Crystal, Space group, Case, Method, Remark, Surface energy per unit area [J m⁻²], experimental value
CoNiAl2, "P2_1, #4", "(001) slab, 9.1 Å film", MACE-MPA-0 (machine-learned potential), -, 2.5, -
ordered Mg0.2Cd0.8S0.2Se0.8, "Imm2, #44", "(100) slab, 6.4 Å film", PET-OMAD-S (machine-learned potential), -, 0.4, -
Ru2FeSi, "Fm-3m, #225", "(110) slab, 8.3 Å film", r²SCAN, doubtful: it includes the strain energy of another functional's geometry, 2.5, -
Ta2Nb4C3, C2/m, "(110) surface, 5.9 Å film", LDA, -, 3.4, -
cesium hexaiodostannate double perovskite, -, "(111) slab, 6.7 Å film", PBE, doubtful: it includes the strain energy of another functional's geometry, 0.0, -
gallium phosphide, -, "(110) slab, 11.6 Å film", PBEsol, -, 0.9, "surface energy 1.5 J/m² (single crystal, (110) face, indentation bend fracture)"
YIn2GaN4, "Cm, #8", "(010) slab, 5.4 Å film", r²SCAN, -, 1.4, -
Ta2AsP, Imm2, "(100) surface, 10.1 Å film", PBE, -, 2.4, -
Ga3Al2As3Sb2, I-4m2, "(100) surface, 4.2 Å film", LDA, doubtful: it includes the strain energy of another functional's geometry, 0.6, -
indium phosphide, -, "(110) slab, 6.3 Å film", revTPSS, doubtful: it includes the strain energy of another functional's geometry, 0.6, "surface energy 0.86 J/m² ((110) face, fracture surface energy)"
ordered W0.5Mo0.5Si2, "C2/m, #12", "(100) slab, 8.1 Å film", r²SCAN, doubtful: it includes the strain energy of another functional's geometry, 2.5, -
TiMg, "Pm-3m, #221", "(110) slab, 7.1 Å film", r²SCAN, -, 1.6, -
wurtzite mercury telluride, -, "(10-10) slab, 16.0 Å film", PBEsol+D3, -, 0.3, -
alpha-quartz silica, -, "(0001) slab, 5.5 Å film", PBE, -, 2.2, "SiO2 (quartz, P3121): mean surface energy 0.78 J/m² (powder)"
indium, "I4/mmm, #139", "(101) slab, 10.8 Å film", PBEsol, -, 0.4, In (I4/mmm): mean surface energy 0.6 J/m²
Cs2Au2Br3Cl3, Fmm2, "(110) surface, 4.0 Å film", PET-OMAD-S (machine-learned potential), -, 0.1, -
PtBiTe, "P2_13, #198", "(001) slab, 6.8 Å film", PBE, -, 0.4, -
PdAu2, "Cmcm, #63", "(001) slab, 10.3 Å film", EAM (force field), -, 1.2, -
Mn2SiGe, P21, "(100) surface, 4.6 Å film", PET-OMat-S (machine-learned potential), -, 1.4, -
beta-gallium(III) oxide, -, "(100) slab, 12.1 Å film", PBE+D3, doubtful: it includes the strain energy of another functional's geometry, 0.8, -
MnFeNi2, "I-4m2, #119", "(100) slab, 3.5 Å film", PBEsol, not the ground state, 2.3, -
FePtNi2, "Pmmm, #47", "(110) slab, 4.1 Å film", LDA, -, 2.2, -
TiIrSi2, "Pmn2_1, #31", "(100) slab, 7.8 Å film", PBE, doubtful: it includes the strain energy of another functional's geometry, 1.3, -
Zr2O2STe, "P2_1, #4", "(100) slab, 11.6 Å film", PBE, doubtful: it includes the strain energy of another functional's geometry, 0.7, -
B2CS, "R3m, #160", "(11-20) slab, 4.3 Å film", PET-OMAD-S (machine-learned potential), -, 1.4, -
FeB-type titanium monosilicide, -, "(010) slab, 5.4 Å film", PET-MAD-S 1.6 (machine-learned potential), -, 2.1, -
NaTl-type LiZn, Fd-3m, "(111) surface, 7.1 Å film", PBE+D3(BJ), doubtful: it includes the strain energy of another functional's geometry, 1.1, -
zirconium digermanide, "Cmcm, #63", "(001) slab, 7.5 Å film", PBE, doubtful: it includes the strain energy of another functional's geometry, 1.2, -
YNi2Si2, "I4/mmm, #139", "(100) slab, 3.9 Å film", r²SCAN, doubtful: it includes the strain energy of another functional's geometry, 1.9, -
KCaCO3F, P-6m2, "(11-20) surface, 10.3 Å film", MACE-MPA-0 (machine-learned potential), -, 0.4, -
WSiC2, "R3m, #160", "(11-20) slab, 9.3 Å film", PBEsol, doubtful: it includes the strain energy of another functional's geometry, 2.2, -
beta-brass (CuZn), Pm-3m, "(110) surface, 12.5 Å film", LDA, doubtful: it includes the strain energy of another functional's geometry, 2.0, -